First-principles data

AuAlO$_2$ (space group I$\bar{4}$m2, tetragonal) by DFT-HSE06 => formation energy -1.83 eV/atom